Simulation summary

* MgPtAl in No. 62, neutral vacant platinum site (VPt), supercell of 24 atoms: MN12-L density of states within about 0.4 eV of the Fermi level 0.345 states/eV per atom
* V₂Si₂O₇ in No. 12, gallium replacing silicon (Ga(Si)), 1 out of 6: PBEsol density of states within about 0.4 eV of the Fermi level 0.376 states/eV per atom, spin polarisation near the Fermi level 99.99 %, net spin moment of the cell 11 μB, largest spin moment on one atom 1.511 μB
* Sr₂PtZn (010) surface in No. 11, 8.8 Å thick film: BEEF-vdW density of states within about 0.2 eV of the Fermi level 0.466 states/eV per atom
* Hf₂MoPtSi₂ in No. 31: PET-MAD-S 1.6 (machine-learned potential) formation energy -0.92 eV per atom
* Ba8Zn3HgAs2P6 in P1: PBEsol energy of mixing from Ba4Hg2AsP3 and Ba4Zn2AsP3 in the P1 structure 3.336 meV/atom
* YPd₂Si₂ (100) surface in No. 139, 8.2 Å thick film: HSE06 work function 4.31 eV
* rhodium in No. 225: r²SCAN lattice constant a 11.40 Å; vs experiment: a = 3.804 Å (cF4)
* Hf₂Ta₃VC₆ in No. 156, titanium replacing hafnium (Ti(Hf)) (site 2 of 2), 1 out of 8: r²SCAN+SOC density of states within about 0.4 eV of the Fermi level 0.278 states/eV per atom
* Fe₂Al (101) surface in No. 139, 13.6 Å thick film: HSE06 (remark: doubtful: it includes the strain energy of another functional's geometry) surface energy 1.91 J/m²
* Zr2PtSi2 in Immm, neutral Zr-on-Si antisite, 35-atom cell: r²SCAN mean outward shift of the defect site's first shell of neighbours 0.125 Å, largest shift of a host atom 0.151 Å
* MgRuNiGa in No. 216, neutral vacant nickel site (VNi), supercell of 32 atoms: OFR2 density of states within about 0.4 eV of the Fermi level 0.493 states/eV per atom
* Pd8AgZn2 in C2/m, neutral Pd vacancy (site 2 of 4), 33-atom cell, from the pure elements: WC (remark: doubtful: it includes the strain energy of another functional's geometry) formation energy 1.54 eV
* In3GaSeS3 in Pm, Pb substituting for In (next to 1 In and 3 S), 1 in 12: optB88-vdW (remark: doubtful: it includes the strain energy of another functional's geometry) substitution energy 1.05 eV
* NbW₂S₅Te, two-dimensional structure: HSE06 density of states within about 0.4 eV of the Fermi level 0.254 states/eV per atom
* Mg₄ScSe₅ in No. 139: PBEsol formation energy -1.32 eV per atom
* BaZnCl₄ (001) surface in No. 60, 10.2 Å thick film: HSE06 electron affinity 2.52 eV
* Tl₅BiTe₄, (110) surface slab, ≈9-Å-thick layer with the outermost Tl substituted by Rb, indices in the ordered crystal's lattice basis: HSE12s theoretical smallest direct gap 1.388 eV
* Hg2Al3GaSe4Te4 in C2: HSE06 volume 29.5 Å³ per atom
* Bi₆Se₄S₂Te₃ in No. 2: rev-vdW-DF2 formation energy -0.31 eV per atom
* Ba₂IrO₄ in No. 139, cesium replacing barium (CsBa), with 25% cesium: r²SCAN lattice constant a 3.999 Å, lattice constant c 13.74 Å, mean distance from the doped site to its 9 nearest neighbours 2.918 Å, change in volume per atom 2.308 %
* Ti₄MoBi in No. 12: v2-sregTM theoretical band gap 0.00 eV
* HfTaSSe₃ in No. 6, two-dimensional structure, N = 2 layers: r²SCAN+D3(BJ) theoretical band gap 0.00 eV
* MgAuZn₂ in No. 139, cadmium replacing zinc (CdZn), 1 out of 16: HISS (remark: doubtful) density of states within about 0.4 eV of the Fermi level 0.192 states/eV per atom
* InAl₂PSb₂ (112̄0) surface in No. 156, 4.3 Å thick film: MS-B86bl (remark: doubtful: it includes the strain energy of another functional's geometry) surface energy 0.34 J/m²